We ran r2SCAN ΔSCF on r2SCAN+rVV10 geometries on a surface Hf atom (bonded to 6 O, and to N of the adsorbate; 3.2 Å below the adsorbate-free surface's top heavy atom) beside intact adsorbed MeNH2 on amorphous HfO2 with 6.7 OH groups/nm² (θ = 0.84 nm⁻²) (remark: its lab check passed, but had no case like this; one small patch, and a learned potential made the glass; less sure for a transition metal in a compound) and found that its core-level Hf 4f7/2 binding-energy shift (relative to the substrate's own line) is 0.21 eV, its initial-state part of the Hf 4f7/2 shift (relative to the substrate's own line) is 0.12 eV and its final-state (screening) part of the Hf 4f7/2 shift (relative to the substrate's own line) is 0.09 eV.